W3MoSe8 (space group Imm2) (+2% biaxial strain in the (010) plane) was studied in PBE+D3(BJ), where its strain energy equals 10.67 meV per atom and its direction-averaged in-plane stress σ_ip (positive for tension) equals 4.263 GPa.

orthorhombic ZnSnPAs (space group Pmm2, no. 25) (uniaxially strained by +0.5% along [010]) was studied in DFT-PBE, where its strain energy equals 0.161 meV per atom and its longitudinal stress in uniaxial tension (+) or compression (−) equals 0.464 GPa.

Within PET-OMAD-S (machine-learned potential), rhombohedral FePdSi₄ (space group R-3m, no. 166) (ε_biax = -2.25% in the (0001) plane) is found to have a strain energy of 9.035 meV per atom and a direction-averaged in-plane stress σ_ip (positive for tension) of -5.057 GPa.

stannite-type Cu₂CdSnSe₄ (+1% biaxial strain parallel to (001), zero out-of-plane strain) was studied in DFT (LDA), where its strain energy equals 2.078 meV per atom and its direction-averaged in-plane stress σ_ip (positive for tension) equals 1.388 GPa.